DFT results

- Co4Ge3Ti3 (Imm2), no spin: r2SCAN calculated bandgap energy 0.00 eV
- Ge2O6Si (Cmc21): r²SCAN+rVV10 calculated bandgap energy 3.30 eV